DFT (PBEsol) run on VCr3Ru4 [No. 229] (remark: doubtful: the cell and its end members may not have kept one structure) finished: alloy formation enthalpy from the Pm-3m parent compounds VRu and CrRu = -14.82 meV per atom